| Compound | Symmetry | System | Functional | Remark | Result |
|---|---|---|---|---|---|
| PdCoNi₂ intermetallic | F4̄3m | - | DFT-PBEsol | - | density of states within about 0.2 eV of the Fermi level 1.393 states/eV per atom; mean Fermi velocity 2.118 10⁵ m/s; spin polarisation near the Fermi level -77.10 %; largest spin moment on one atom 2.018 μB |
| scandium tantalum carbide ScTaC₂ | R3̄m | +1.6% biaxial (0001) strain at constant perpendicular cell length | DFT-PBEsol | - | mean distance to the nearest neighbour 2.254 Å; shortest distance from Ta to its first shell of neighbours 2.230 Å; longest distance from Ta to its first shell of neighbours 2.230 Å |
| BeCr2O4 | Pnma | - | PBE+U | - | net moment 0.9 μB/atom |
| ordered Sc₀.₅Al₀.₅N | Cm | (010) biaxial strain, ε = -1.5% | DFT-r2SCAN | - | calculated smallest direct gap 3.767 eV |
| ordered NbS₁.₅Te₀.₅ | P3m1 | - | r2SCAN+rVV10 | - | density 5.311 g/cm³; mean distance to the nearest neighbour 2.528 Å; lattice constant a 3.422 Å; lattice constant c 12.63 Å; mean distance from the Nb site to its 6 nearest neighbours 2.559 Å |
| Ag3Cd3Sn2 | Pmm2 | +0.75% shear strain between [001] and [100] | DFT-PBEsol | - | density of states within about 0.2 eV of the Fermi level 0.319 states/eV per atom; energy relative to the unstrained cell 0.046 meV/atom; shear stress 0.112 GPa |
| indium gallium aluminum nitride InGa₂Al₂N₅ | Cm | [001] axis strained uniaxially by +0.8% | PET-OMat-S (machine-learned potential) | - | energy relative to the unstrained cell 0.373 meV/atom; uniaxial stress, positive in tension 1.256 GPa |
| AlIn₅As₂Sb₄ | P3m1 | - | DFT-PBE | - | volume 33 Å³/atom |
| TiSiO₄ | Cmmm | - | TASK | - | mean electron mass 1.03 m_e |
| In3As2Sb | P3m1 | - | DFT-PBE | - | energy of formation -0.2 eV/atom |
| GeSb₂S₂Te₂ | - | two-dimensional structure | HSE06@PBE | doubtful | electron affinity 5.3 eV |
| scandium indium aluminum nitride Sc₂InAlN₄ | Cmmm | [100] axis strained uniaxially by +2% | PBE+SOC | - | calculated smallest direct gap 0.891 eV |